Simulation summary

AlAs$_8$In$_7$ (F$\bar{4}$3m, cubic), point defect Sn$_{In}$, Wyckoff site 4a, (x, y, z) = (0, 0, 0), atomic chemical potentials minimizing the defect formation energy; r2SCAN+rVV10 with HSE06 band edges; formation energy in the +1 charge state with the Fermi level at the valence band maximum -0.60 eV; formation energy in the 0 charge state with the Fermi level at the valence band maximum 0.09 eV
Al$_2$GeN$_4$Zn (I$\bar{4}$2m, tetragonal), point defect C$_{N}$; r2SCAN with HSE06 band edges; charge-state transition level (+2/+1) referenced to the VBM 0.06 eV; charge-state transition level (+2/+1) under the CBM 4.17 eV; charge-state transition level (+1/0) referenced to the VBM 0.63 eV; charge-state transition level (+1/0) under the CBM 3.60 eV; charge-state transition level (0/-1) referenced to the VBM 1.90 eV; charge-state transition level (0/-1) under the CBM 2.33 eV